{"formula": "IrNiCu₂", "sg": "P4mm, No. 99", "xc": "PET-OMat-S (machine-learned potential)", "minimum optical phonon frequency ω_min at the Γ point (imaginary modes negative) [cm⁻¹]": 108.0}
{"formula": "TiNbC", "sg": "R3m, No. 160", "xc": "DFT-HSE06", "minimum optical phonon frequency ω_min at the Γ point (imaginary modes negative) [cm⁻¹]": 218.5}
{"formula": "Ba₅Ta₄O₁₅", "sg": "P-3m1, No. 164", "case": "+1.6% uniaxial strain along [1-100]", "xc": "DFT-PBEsol", "minimum optical phonon frequency ω_min at the Γ point (imaginary modes negative) [cm⁻¹]": 57.49}
{"formula": "Tl2Ga2AlAs5", "sg": "I-4m2", "xc": "PET-OMAD-S (machine-learned potential)", "minimum optical phonon frequency ω_min at the Γ point (imaginary modes negative) [cm⁻¹]": 29.33}